{"formula": "cubic NbC", "sg": "#225", "case": "vacancy-mediated sodium diffusion, on Nb's site, paired with a vacancy of Nb", "xc": "PBEsol on r2SCAN geometries", "remark": "not checked against measurements; the ideal crystal is unstable in this method; an upper bound; activation energies built on it missed their lab check", "3D migration barrier [eV]": 4.30, "peak energy of the highest impurity–vacancy exchange step, measured from the most strongly bound impurity–vacancy pair [eV]": 2.81}
{"formula": "hexagonal ZrB2", "sg": "#191", "case": "vacancy-mediated chromium diffusion, on Zr's site, paired with a vacancy of Zr", "xc": "r2SCAN meta-GGA", "remark": "not checked against measurements; activation energies built on it missed their lab check", "barrier to migration parallel to the (001) plane [eV]": 5.17, "upper bound on the 3D migration barrier [eV]": 8.05, "peak energy of the highest impurity–vacancy exchange step, measured from the most strongly bound impurity–vacancy pair [eV]": 3.18}
{"formula": "NiSi2", "sg": "Fm-3m", "case": "W migration by the interstitial mechanism", "xc": "RPBE on r2SCAN geometries", "remark": "not checked against measurements", "3D migration barrier [eV]": 4.96, "formation energy of the highest transition state for W migration, referenced to bulk W [eV]": 5.75}
{"formula": "hexagonal MoC", "sg": "#187", "case": "interstitial indium (In_i) diffusion", "xc": "optB86b-vdW on r2SCAN geometries", "remark": "not checked against measurements", "barrier to migration parallel to the (001) plane [eV]": 2.20, "upper bound on the 3D migration barrier [eV]": 3.96, "formation energy of the highest transition state for In migration, referenced to bulk In [eV]": 14.08, "E_int − E_min, with E_int for the true interstitial and E_min for the lowest-energy form, on a host site [eV]": 1.96, "migration barrier for purely interstitial diffusion, without occupying a host lattice site [eV]": 3.35}
{"formula": "sinoite (Si2N2O)", "case": "interstitial chromium (Cr_i) diffusion, path: the lowest for long-range travel along one line, charge +2", "xc": "r2SCAN meta-GGA", "remark": "not checked against measurements", "diffusion barrier [eV]": 0.30}
{"formula": "hexagonal MoP", "sg": "#187", "case": "vacancy-mediated cadmium diffusion, on Mo's site, paired with a vacancy of Mo", "xc": "RPBE on r2SCAN geometries", "remark": "not checked against measurements; a structure wasn't relaxed in its final electronic state; a saddle isn't fully relaxed; activation energies built on it missed their lab check", "barrier to migration parallel to the (001) plane [eV]": 3.76, "upper bound on the 3D migration barrier [eV]": 5.26, "peak energy of the highest impurity–vacancy exchange step, measured from the most strongly bound impurity–vacancy pair [eV]": 0.54}
{"formula": "tetragonal TiAl3", "sg": "#139", "case": "vacancy-mediated ruthenium diffusion, starting from Ru on Al's site and a vacancy of Al, whose lowest pair has Ru moved to Ti's site", "xc": "RPBE on r2SCAN geometries", "remark": "not checked against measurements; an upper bound; activation energies built on it missed their lab check", "barrier to migration parallel to the (001) plane [eV]": 1.51, "upper bound on the 3D migration barrier [eV]": 2.05, "peak energy of the highest impurity–vacancy exchange step, measured from the most strongly bound impurity–vacancy pair [eV]": 1.46}
{"formula": "trigonal Ni2Al3", "sg": "#164", "case": "vacancy-mediated antimony diffusion, starting from Sb on Ni's site and a vacancy of Ni, whose lowest pair has Sb moved to Al's site", "xc": "optB86b-vdW on r2SCAN geometries", "remark": "not checked against measurements; an upper bound; activation energies built on it missed their lab check", "barrier to migration parallel to the (001) plane [eV]": 2.55, "upper bound on the 3D migration barrier [eV]": 2.78, "peak energy of the highest impurity–vacancy exchange step, measured from the most strongly bound impurity–vacancy pair [eV]": 2.17}
{"formula": "diffusion of the pair of substitutional F and a vacancy on N sites along the Σ3 (111)[1-10] symmetric tilt grain boundary in rock-salt TiN", "xc": "DFT (PBEsol)", "remark": "not checked against measurements", "ΔE_m ([1-10]) [eV]": 2.94, "ΔE_m ([11-2]) [eV]": 2.94, "lowest-direction migration energy relative to bulk [eV]": 0.03, "migration barrier in the easiest direction minus the bulk's, plus the segregation energy [eV]": -0.26}
{"formula": "cubic Mo3Si", "sg": "#223", "case": "vacancy-mediated tungsten diffusion, on Mo's site, paired with a vacancy of Mo", "xc": "optB86b-vdW on r2SCAN geometries", "remark": "not checked against measurements; an upper bound; activation energies built on it missed their lab check", "migration barrier E_m (∥ [100]) [eV]": 3.08, "upper bound on the 3D migration barrier [eV]": 3.25, "peak energy of the highest impurity–vacancy exchange step, measured from the most strongly bound impurity–vacancy pair [eV]": 1.45}
{"formula": "hexagonal TaN", "sg": "#187", "case": "vacancy-mediated lithium diffusion, on Ta's site, paired with a vacancy of Ta", "xc": "PBEsol on r2SCAN geometries", "remark": "not checked against measurements; a structure wasn't relaxed in its final electronic state; activation energies built on it missed their lab check", "barrier to migration parallel to the (001) plane [eV]": 2.91, "upper bound on the 3D migration barrier [eV]": 4.57, "peak energy of the highest impurity–vacancy exchange step, measured from the most strongly bound impurity–vacancy pair [eV]": 0.53}
{"formula": "cubic ScAl", "sg": "#221", "case": "vacancy-mediated titanium diffusion, on Al's site, paired with a vacancy of Al", "xc": "PBEsol on r2SCAN geometries", "remark": "not checked against measurements; the whole cell distorts, so it may depend on the cell's size; an upper bound; activation energies built on it missed their lab check", "3D migration barrier [eV]": 2.76, "peak energy of the highest impurity–vacancy exchange step, measured from the most strongly bound impurity–vacancy pair [eV]": 1.67}